acid hydrolysis of the Si–C bond in the low-k organosilicate cluster model Si(CH₃)₃-CH₃ by aqueous H₃O⁺, explicit solvation by 3 extra waters, 1 molar etchant, dissociative channel; DLPNO-CCSD(T)/CBS//B3LYP-D4 plus ωB97M-V/SMD solvation (remark: this method missed its lab check; probably too high, as the hydronium must stay beside the bond); ΔG(separated reactants → reactant complex) at 25 °C 34.8 kJ mol⁻¹; Gibbs energy of the first transition state relative to the separated reactants (Si-C breaks and H transfer, 25 °C) 166.1 kJ/mol; Gibbs free energy of the intermediate (bond cleaved, nothing in its place) relative to the separated reactants at 25 °C 137.2 kJ mol⁻¹; free energy of the Si–O bond-forming/H-transfer transition state TS2 at 25 °C relative to the reactants at infinite separation 144.8 kJ mol⁻¹; Gibbs energy ΔG of the post-reactive complex relative to the reactants at infinite separation (25 °C) -51.1 kJ mol⁻¹
cleavage of the Zn–O bond in the Zn(OH)(H₂O)₂–OIn(OH)₂(H₂O) cluster (a model of In, Ga, Zn or Sn oxide, e.g. IGZO or ITO) by aqueous HF₂⁻, 3 additional explicit waters, etchant concentration 1 mol/L, via initial coordination of the entering group to the metal; ωB97M-V/C-PCM//B3LYP-D4 (remark: this method missed its lab check; includes the metal's uptake of water; the metal may hold too few waters; forms with a further bridge, which can be much lower, were left out); ΔG(separated reactants → reactant complex) at 25 °C -42.5 kJ mol⁻¹; first transition-state free energy referenced to the reactants at infinite separation (zinc–fluorine bond formation, 25 °C) -6.9 kJ mol⁻¹; free-energy difference at 25 °C (first intermediate, with the bond intact and a non-water entering group attached to the metal, minus separated reactants) -48.4 kJ mol⁻¹; Gibbs energy at 25 °C of the second transition state, where the zinc–fluorine bond forms, referenced to infinitely separated reactants -30.2 kJ mol⁻¹; Gibbs free energy of the second intermediate (bond intact, new non-water ligand on the metal) relative to the separated reactants at 25 °C -45.1 kJ mol⁻¹; ΔG(TS3, Zn–O cleavage) vs. separated reactants at 25 °C -17.0 kJ mol⁻¹
reaction in which H₂O₂ in water oxidizes the silicon–germanium bond of the SiGe model cluster Si(GeH₃)₂F-GeH₃, 3 extra explicit H2O, [etchant] = 1 M, multistep oxidation pathway; ωB97M-V/SMD//B3LYP-D4 (remark: this method missed its lab check); ΔG(separated reactants → reactant complex) at 25 °C 25.3 kJ mol⁻¹; free energy ΔG of the reaction intermediate referenced to infinitely separated reactants (adduct, 25 °C) 53.3 kJ mol⁻¹; Gibbs free energy change from the free reactants to the second transition state (Ge–O bond forms as the Si–Ge and O–O bonds break) at 25 °C 89.3 kJ mol⁻¹; Gibbs energy ΔG of the post-reactive complex relative to the reactants at infinite separation (25 °C) -423.1 kJ mol⁻¹
aqueous Ge–N bond cleavage by HF and H₃O⁺ in the Ge(OH)₃-NHGe(OH)₃ cluster model of an oxidized germanium nitride surface, 3 extra explicit H2O, [preassociated etchant] = 1 M, associative mechanism; PBE0-D3(BJ)/SMD//B3LYP-D4 (remark: this method missed its lab check); ΔG(separated reactants → reactant complex) at 25 °C 1.7 kJ mol⁻¹; first transition-state free energy referenced to the reactants at infinite separation (germanium–fluorine bond formation, 25 °C) 12.0 kJ mol⁻¹; free energy ΔG of the reaction intermediate referenced to infinitely separated reactants (adduct, 25 °C) -31.0 kJ mol⁻¹; free energy of the second transition state (Ge–N bond breaking) relative to the isolated reactants at 25 °C -0.1 kJ mol⁻¹; Gibbs energy ΔG of the post-reactive complex relative to the reactants at infinite separation (25 °C) -40.6 kJ mol⁻¹
HF-induced splitting of GeH₂(SiH₃)-OH (SiGe model cluster) at its Ge–O bond with H₃O⁺ as co-reactant under aqueous conditions, 3 extra explicit H2O, [preassociated etchant] = 1 M, associative mechanism; ωB97M-V/SMD//B3LYP-D4 (remark: this method missed its lab check); ΔG(separated reactants → reactant complex) at 25 °C 15.2 kJ mol⁻¹; free energy ΔG of the reaction intermediate referenced to infinitely separated reactants (adduct, 25 °C) 3.8 kJ mol⁻¹; Gibbs energy ΔG of the post-reactive complex relative to the reactants at infinite separation (25 °C) -1.0 kJ mol⁻¹
OH⁻ attack on Si(SiH₃)₃–F (molecular model of silicon after a halogen etch) in water with rupture of the Si–F bond, no further explicit waters, etchant at 1 mol/L, associative path; ωB97M-V/SMD//B3LYP-D4 (remark: this method missed its lab check; with so few waters the separated reactants lie too high, so the etchant seems too reactive); ΔG(separated reactants → reactant complex) at 25 °C 19.2 kJ mol⁻¹; free energy ΔG of the reaction intermediate referenced to infinitely separated reactants (adduct, 25 °C) -75.5 kJ mol⁻¹; free energy of the second transition state (Si–F bond breaking) relative to the isolated reactants at 25 °C -44.7 kJ mol⁻¹; Gibbs energy ΔG of the post-reactive complex relative to the reactants at infinite separation (25 °C) -65.0 kJ mol⁻¹
Si(NH₂)F₂-N(SiH₃)₂ + H2O reaction in aqueous solution (Si–N cleavage, silicon nitride cluster model), associative mechanism, in pure water, 3 extra water molecules treated explicitly; PBE0-D3(BJ)/SMD//B3LYP-D4 (remark: this method missed its lab check); ΔG(separated reactants → reactant complex) at 25 °C 18.5 kJ mol⁻¹; first transition-state free energy referenced to the reactants at infinite separation (silicon–oxygen bond formation, 25 °C) 35.9 kJ mol⁻¹; ΔG for forming the first intermediate, an adduct, from the separate reactants at 25 °C 24.6 kJ mol⁻¹; ΔG(separated reactants → TS2) at 25 °C with 3 H transfers in TS2 24.2 kJ mol⁻¹; Gibbs free energy of the second intermediate (adduct) relative to the separated reactants at 25 °C -19.5 kJ mol⁻¹; free energy of the Si–O bond-forming transition state TS3 relative to the isolated reactants at 25 °C 0.3 kJ mol⁻¹
reaction in which H₂O₂ in water oxidizes the germanium–silicon bond of the SiGe model cluster Ge(SiH₃)(OH)₂-SiH₃, 3 extra explicit H2O, [etchant] = 1 M, multistep oxidation pathway; LC-ωPBE-D3(BJ)/SMD//B3LYP-D4 (remark: this method missed its lab check); ΔG(separated reactants → reactant complex) at 25 °C 20.2 kJ mol⁻¹; first transition-state Gibbs energy referenced to infinitely separated reactants (silicon–oxygen bond formation and 2 hydrogen transfers, 25 °C) 89.4 kJ mol⁻¹; G(INT1) − G(separated reactants) at 25 °C with the bond intact 104.2 kJ mol⁻¹; free energy of the second transition state (Ge–Si bond breaking) relative to the isolated reactants at 25 °C 97.4 kJ mol⁻¹; free-energy change at 25 °C from the separated reactants to the second intermediate (in which the bond is broken and the site left vacant) 61.3 kJ mol⁻¹; Gibbs energy of the third transition state relative to the separated reactants (Ge-O forms, O-O breaks and 2 H transfers, 25 °C) 110.6 kJ/mol